When the TiGeO$_4$(110) surface (space group C2/m) (thickness t = 7.0 Å) is calculated with hybrid DFT (HSE06), the calculated band gap E$_g$ is 4.63 eV.

When the (100) surface of Ir5Pt (space group Cmmm) (5.8 Å film) is calculated with hybrid DFT (HSE06), the calculated band gap E$_g$ is 0.00 eV.

We ran HSE03 on TiNb$_2$Si$_5$Ge (space group C2) and found that its calculated band gap E$_g$ is 0.00 eV.

When Rh$_6$CoCuGa$_8$ (space group I4/mmm) is calculated with BEEF-vdW, the calculated band gap E$_g$ is 0.00 eV.

When Ba$_8$Cu$_3$Au$_3$Zn$_2$ (space group Fmm2) is calculated with AM05, the calculated band gap E$_g$ is 0.00 eV.

When the GaAl$_2$Sb$_3$(010) surface (space group Cc) (thickness t = 13.0 Å) is calculated with hybrid DFT (HSE06), the calculated band gap E$_g$ is 1.17 eV.

We ran hybrid DFT (HSE06) on a thin (11$\bar{2}$0)-oriented layer of ordered W$_{0.5}$Mo$_{0.5}$Ge (roughly 10 Å in thickness, outermost Ge sites occupied by Si) and found that its calculated band gap E$_g$ is 0.00 eV.

When BaSrGeAs$_2$ (space group P2$_1$) is calculated with mBEEF, the calculated band gap E$_g$ is 0.81 eV.

When a thin (110)-oriented layer of La$_5$CS$_4$ (roughly 13 Å in thickness, corresponding to a {210} face of the cubic parent) is calculated with hybrid DFT (HSE06), the calculated band gap E$_g$ is 0.00 eV.

We ran rev-vdW-DF2 on MgZn$_4$S$_3$Te$_2$ (space group R3m) and found that its calculated band gap E$_g$ is 0.25 eV.

When SbAs3 (space group Fdd2) is calculated with HSE06+D3(BJ), the calculated band gap E$_g$ is 0.00 eV.

We ran GAM on Ca3Ga2Ge2 (space group Immm) and found that its calculated band gap E$_g$ is 0.00 eV.

When the RhNiAl$_2$(110) surface (space group Fm$\bar{3}$m) (thickness t = 12.4 Å) is calculated with HSE03+SOC, the calculated band gap E$_g$ is 0.00 eV.

When the LaPdGaAl$_2$(100) surface (space group Imm2) (thickness t = 8.6 Å) is calculated with hybrid DFT (HSE06), the calculated band gap E$_g$ is 0.00 eV.

We ran hybrid DFT (HSE06) on Cu5Hg2Al (space group Fmmm) and found that its calculated band gap E$_g$ is 0.00 eV.

We ran DFT (PBEsol) on Ba$_4$AlIn$_3$Sn$_4$H$_4$ (space group P3m1) and found that its calculated band gap E$_g$ is 0.53 eV.